Q: What does r²SCAN+rVV10 give for Ca<sub>2</sub>Os<sub>2</sub>I (P6<sub>3</sub>/mmc)?
A: The density ρ is 7.41 g cm⁻³, the energy above the lowest-energy combination of other phases is -4 meV/atom, the atomisation energy per atom is 5.17 eV atom⁻¹ and the D(E<sub>F</sub>) is 0.22 per eV per atom.

Q: What does r²SCAN+rVV10 give for Sr5Mg13N12 (P-62m) (no spin)?
A: The density ρ is 3.69 g cm⁻³ and the atomisation energy per atom is 3.89 eV atom⁻¹.

Task: estimate the r2SCAN result for Li<sub>3</sub>AlF<sub>6</sub> (lithium hexafluoroaluminate) (C2/m).
Answer: density ρ 2.73 g cm⁻³ and atomisation energy per atom 4.79 eV atom⁻¹

Q: What does r2SCAN give for MoSI (F-43m)?
A: The density ρ is 5.90 g cm⁻³ and the atomisation energy per atom is 4.01 eV atom⁻¹.

Task: estimate the r2SCAN result for KTiO(BO3) (P3c1).
Answer: density ρ 2.94 g cm⁻³ and atomisation energy per atom 6.10 eV atom⁻¹

Task: estimate the r²SCAN+rVV10 result for K<sub>2</sub>Ga<sub>2</sub>Sb<sub>2</sub>O<sub>7</sub> (P-3).
Answer: density ρ 4.14 g cm⁻³, energy above the lowest-energy combination of other phases -11 meV/atom and atomisation energy per atom 4.45 eV atom⁻¹

Task: estimate the r2SCAN result for Ti<sub>4</sub>PbC<sub>2</sub>Bi (P-6m2).
Answer: density ρ 8.32 g cm⁻³, energy above the lowest-energy combination of other phases 36 meV/atom, atomisation energy per atom 5.52 eV atom⁻¹ and D(E<sub>F</sub>) 0.61 per eV per atom

Q: What does r2SCAN give for LiYS<sub>2</sub> (P-3m1)?
A: The density ρ is 3.19 g cm⁻³, the energy above the lowest-energy combination of other phases is 59 meV/atom and the atomisation energy per atom is 4.97 eV atom⁻¹.